Calculated properties

r2SCAN+rVV10 predicts that monoclinic AsSbTe$_2$Y$_4$ (P2/m) has an As quadrupolar coupling constant C$_Q$ (absolute value) of 7.14 MHz and a highest zero-field quadrupole resonance frequency of the As nuclei of 4.01 MHz.
r2SCAN predicts that trigonal As$_4$Cu$_2$Ni$_2$Sr$_3$ (P$\bar{3}$m1) has a Cu quadrupolar coupling constant C$_Q$ (absolute value) of 53.8 MHz and a highest zero-field quadrupole resonance frequency of the Cu nuclei of 26.9 MHz.
r2SCAN gives hexagonal In$_2$MnSc$_6$ (P$\bar{6}$2m) an In quadrupolar coupling constant C$_Q$ (absolute value) of 353 MHz and a highest zero-field quadrupole resonance frequency of the In nuclei of 58.9 MHz.
r2SCAN+rVV10 gives tetragonal Ag$_4$BrClI$_2$ (I$\bar{4}$2m) a Cl quadrupolar coupling constant C$_Q$ (absolute value) of 15.0 MHz and a highest zero-field quadrupole resonance frequency of the Cl nuclei of 7.51 MHz.
r2SCAN+rVV10 predicts that monoclinic Li$_2$PaRb$_2$Te$_4$ (C2/m) has a Li quadrupolar coupling constant C$_Q$ (absolute value) of 0.029 MHz and a highest zero-field quadrupole resonance frequency of the Li nuclei of 0.015 MHz.
r2SCAN gives tetragonal As$_3$Ir$_4$La$_2$Sc (P$\bar{4}$m2) a Sc quadrupolar coupling constant C$_Q$ (absolute value) of 3.14 MHz and a highest zero-field quadrupole resonance frequency of the Sc nuclei of 0.672 MHz.
r2SCAN+rVV10 gives monoclinic CdKRbI4 (P21/m, #11) a K quadrupolar coupling constant C$_Q$ (absolute value) of 1.03 MHz, a highest zero-field quadrupole resonance frequency of the K nuclei of 0.580 MHz, a cadmium electric field gradient (V$_{zz}$) of 2.05 ×10²¹ V/m² and a quadrupole asymmetry parameter for cadmium of 0.21.
r2SCAN predicts that CaCu3O4 (Pm-3n) has a Cu quadrupolar coupling constant C$_Q$ (absolute value) of 6.82 MHz, a highest zero-field quadrupole resonance frequency of the Cu nuclei of 3.70 MHz, an oxygen electric field gradient (V$_{zz}$) of -10.4 ×10²¹ V/m², a quadrupole asymmetry parameter for oxygen of 0.16, an O quadrupolar coupling constant C$_Q$ (absolute value) of 6.43 MHz and a highest zero-field quadrupole resonance frequency of the O nuclei of 1.92 MHz.
r2SCAN+rVV10 gives orthorhombic BBr$_4$K (Pmn2$_1$) a B quadrupolar coupling constant C$_Q$ (absolute value) of 0.050 MHz and a highest zero-field quadrupole resonance frequency of the B nuclei of 0.026 MHz.
r2SCAN predicts that tetragonal AlMnV (P4/nmm) has a Mn quadrupolar coupling constant C$_Q$ (absolute value) of 3.31 MHz, a highest zero-field quadrupole resonance frequency of the Mn nuclei of 0.992 MHz, an aluminum electric field gradient (V$_{zz}$) of -1.16 ×10²¹ V/m², a quadrupole asymmetry parameter for aluminum of 0.00, an Al quadrupolar coupling constant C$_Q$ (absolute value) of 4.13 MHz and a highest zero-field quadrupole resonance frequency of the Al nuclei of 1.24 MHz.
r2SCAN predicts that triclinic O$_8$PdRbS$_2$ (P$\bar{1}$) has a S quadrupolar coupling constant C$_Q$ (absolute value) of 7.35 MHz and a highest zero-field quadrupole resonance frequency of the S nuclei of 4.15 MHz.
r2SCAN+rVV10 gives trigonal I$_7$In$_3$S (P3m1) a S quadrupolar coupling constant C$_Q$ (absolute value) of 11.4 MHz and a highest zero-field quadrupole resonance frequency of the S nuclei of 5.72 MHz.